Calculated properties

## a-InGaZnO4 (cooling rate 3 K/ps), Ga atom (bonded to 4 O; 2.94 Å from the defect) at an O vacancy (charge +2; the missing O was bonded to 2 In and 1 Zn; nearest metals In at 2.2 Å, Zn at 2.5 Å, Ga at 2.9 Å, In at 3.4 Å and Zn at 3.5 Å)
DFT (r2SCAN) results
remark: such values missed their lab check; a learned potential made the glass
C_Q (e²qQ/h) of ⁷¹Ga: -14.5 MHz
quadrupole asymmetry parameter η: 0.85